## B2 ruthenium monoaluminide
BEEF-vdW results
C33: 311 GPa
C44: 122 GPa
C66: 122 GPa

## Pb4(BO3)2(SO4) [P21/c], using the r²SCAN-relaxed structure
DD-r2SCANH with spin-orbit coupling results
computed band gap: 4.95 eV
lab value: band gap 4.03 eV (monoclinic)